Simulation summary

We ran PBEsol on chlorine atoms randomly occupying nitrogen lattice sites in Ta2N (space group P-3m1, no. 164) (36% of N sites, equivalent to 12.1 per 100 total lattice sites) (remark: the lattice partly rebuilt itself on relaxing; a cell changed shape, which a film might not allow; not fully relaxed) and found that its typical distance from Cl to the nearest Cl is 2.79 Å, its typical distance from Cl to the nearest N is 2.95 Å, its typical distance from Cl to the nearest Ta is 2.43 Å, its typical distance from N to the nearest N is 3.03 Å, its typical distance from N to the nearest Ta is 2.13 Å and its typical distance from Ta to the nearest Ta is 2.76 Å. When chlorine atoms randomly occupying nitrogen lattice sites in HfN (space group Fm-3m, no. 225) (24% of N sites, equivalent to 12.0 per 100 total lattice sites) is calculated with PBEsol (remark: the lattice partly rebuilt itself on relaxing; a cell changed shape, which a film might not allow; not fully relaxed), the typical distance from Cl to the nearest Cl is 2.95 Å, the typical distance from Cl to the nearest N is 3.09 Å, the typical distance from Cl to the nearest Hf is 2.47 Å, the typical distance from N to the nearest N is 3.15 Å, the typical distance from N to the nearest Hf is 2.16 Å and the typical distance from Hf to the nearest Hf is 2.96 Å. We ran PBEsol on chlorine atoms randomly occupying nitrogen lattice sites in TiN (space group Fm-3m, no. 225) (6% of N sites, equivalent to 2.9 per 100 total lattice sites) and found that its typical distance from Cl to the nearest Cl is 4.59 Å, its typical distance from Cl to the nearest N is 2.94 Å, its typical distance from Cl to the nearest Ti is 2.37 Å, its typical distance from N to the nearest N is 2.95 Å, its typical distance from N to the nearest Ti is 2.10 Å and its typical distance from Ti to the nearest Ti is 2.85 Å.